formula	space group	system	functional	result
wurtzite-kesterite Cu$_2$ZnSiS$_4$	-	-1.5% biaxial strain in the (001) plane	r²SCAN	static permittivity 8.6
Lu2YAlO6	R-3	-	GGA-PBEsol	mean electron mass 0.44 m_e